First-principles data

Formula; Symmetry; Case; Functional; Remark; Result; experimental value
Li2Y2MgHfZr3N8; P3m1; -; r2SCAN; -; volume 12 Å³/atom; -
B2 N1 P1; #122; temperature: 300, grain: 20; r2SCAN; -; "lattice thermal conductivity in its best direction at 300 K by the Boltzmann equation in r2SCAN 185.12 W/(m K); mean lattice thermal conductivity with one isotope of each element at 300 K by the Boltzmann equation in r2SCAN 192.08 W/(m K); share of the heat-carrying phonons' scattering that is by four-phonon collisions at 300 K by the Boltzmann equation in r2SCAN 1.1 %; free path beyond which half of the heat is carried at 300 K by the Boltzmann equation in r2SCAN 197.3 nm; lattice thermal conductivity along a at 300 K by the Boltzmann equation in r2SCAN 185.12 W/(m K); lattice thermal conductivity along b at 300 K by the Boltzmann equation in r2SCAN 185.12 W/(m K)"; -
Bi4Ta6Nb12O13; P4mm; -; r2SCAN; -; "density 9.75 g/cm³; energy above competing phases 96 meV/atom; cohesive energy 6.44 eV/atom; states at Fermi level 0.36 per eV per atom"; -
Si3 U1; #221; -; r2SCAN; -; magnetic moment 0.0 μB/atom; -
As2 Ge3 Zn1; #119; -; HSE06; -; volume 23 Å³/atom; -
O3 Si1 V1; #148; -; r2SCAN+U; -; volume 9 Å³/atom; -
La1 Lu1 O6 Sc2; #26; -; r2SCAN; -; "density 6.58 g/cm³; energy above competing phases 41 meV/atom; cohesive energy 7.14 eV/atom"; -
F3 Sn1; #191; -; r2SCAN+rVV10; -; "spin polarisation of the current, negative for the minority spin 0.00 %; root-mean-square Fermi velocity 5.05 10⁵ m/s; lowest plasma frequency of any direction 2.55 eV; resistivity times mean free path 35.5 10⁻¹⁶ Ω m²; resistivity times mean free path, along the best axis 27.7 10⁻¹⁶ Ω m²; resistivity times mean free path, along the worst axis 41.3 10⁻¹⁶ Ω m²"; -
O9 Ta2 Ti2; #12; -; HSE06; -; calculated least direct gap 4.48 eV; -
Gd1 Li1 O6 Ti2; #36; -; HSE06; -; calculated band gap 4.2 eV; -
Bi2 Ge2 Mg7; #227; -; HSE06; -; magnetic moment 0.0 μB/atom; -
NaCuO; I4/mmm; -; r2SCAN+U; -; formation energy -1.2 eV/atom; -
Se3 Sr1 Zr1; #62; -; r2SCAN+rVV10; -; formation energy -1.9 eV/atom; -
α-Cu(IO₃)₂; -; -; r2SCAN+U; -; volume 15 Å³/atom; -
Br3 K1 Mg1; #148; -; r2SCAN+rVV10; -; "strongest Raman line above 50 cm⁻¹ 154 cm⁻¹; scattering efficiency of the strongest Raman line above 50 cm⁻¹ 18.0 10⁻⁹ per cm and steradian; scattering efficiency of all the Raman lines above 50 cm⁻¹, longitudinal ones aside 43.0 10⁻⁹ per cm and steradian; share of the strongest Raman line in the spectrum's area 42 %; highest vibration at Γ, without the longitudinal shift 270 cm⁻¹"; -
Pd5Ga4O16; C2/m; -; r2SCAN; -; formation energy -1.1 eV/atom; -
Cd1 Mn2 Ni1 O6; #146; -; r2SCANh; -; calculated band gap 3.2 eV; -
Au1 Ho1; #63; -; linear response in r2SCAN; -; electron-phonon coupling λ in r2SCAN 0.39; -
Al2 Be1 Ge1 N4; #121; -; HSE06; -; "calculated least direct gap 4.52 eV; calculated band gap with spin-orbit coupling 4.51 eV"; -
Cl1 F19 Ge1 In3 P3; #1; -; r2SCAN; -; formation energy -2.5 eV/atom; -
Bi1 O3 Tm1(111) slab; #15; -; r2SCAN; 4f levels left out; ionization potential 5.5 eV; -
suanite (Mg₂B₂O₅); -; -; HSE06; -; calculated band gap 7.2 eV; -
CuAu-ordered CuInS₂; #115; temperature: 300; HSE06; -; lattice thermal conductivity along c at 300 K by the Boltzmann equation in HSE06 9.11 W/(m K); CuInS2 (chalcopyrite, I-42d): thermal conductivity 3.7 W/(m K)
Be1 F6 Ge1; #148; temperature: 300; Boltzmann equation in r2SCAN; -; mean width of the phonons, as a share of their frequency, at 300 K by the Boltzmann equation in r2SCAN 8.04 %; -